monoclinic CaMoS4 [#12] | r2SCAN meta-GGA | net magnetic moment μ: 0.00 μB per atom
tetragonal BaYThSnNS [#129] | r²SCAN+rVV10 | net magnetic moment μ: 0.00 μB per atom